{"compound": "MnBa₂S₄", "space_group": "I4/mmm", "method": "r2SCAN+rVV10", "bare Drude plasma energy [eV]": 2.21, "lowest unscreened intraband plasma energy over electric-field directions [eV]": 1.21, "lowest plasmon frequency [eV]": 10.97, "solar absorptance α_s (opaque) [%]": 71, "T_lum (film thickness 10 nm) [%]": 56, "spectral width of the hyperbolic regime [eV]": 0.31}
{"compound": "Pd7InSi2", "space_group": "I4/mmm", "method": "r²SCAN", "bare Drude plasma energy [eV]": 4.86, "lowest unscreened intraband plasma energy over electric-field directions [eV]": 4.68, "plasmonic figure of merit −ε′/ε″ at 633 nm": 0.35, "solar absorptance α_s (opaque) [%]": 37, "T_lum (film thickness 10 nm) [%]": 26, "spectral width of the hyperbolic regime [eV]": 0.00}
{"compound": "MgZn2Al3", "space_group": "Immm", "method": "r²SCAN", "bare Drude plasma energy [eV]": 6.41, "lowest unscreened intraband plasma energy over electric-field directions [eV]": 5.99, "lowest plasmon frequency [eV]": 13.88, "plasmonic figure of merit −ε′/ε″ at 633 nm": 0.35, "solar absorptance α_s (opaque) [%]": 25, "T_lum (film thickness 10 nm) [%]": 7}
{"compound": "Au₆Ag₂Pd₃", "space_group": "C2/m", "method": "r²SCAN", "bare Drude plasma energy [eV]": 5.81, "lowest unscreened intraband plasma energy over electric-field directions [eV]": 5.09, "plasmonic figure of merit −ε′/ε″ at 633 nm": 0.51, "solar absorptance α_s (opaque) [%]": 33, "T_lum (film thickness 10 nm) [%]": 32, "spectral width of the hyperbolic regime [eV]": 0.00}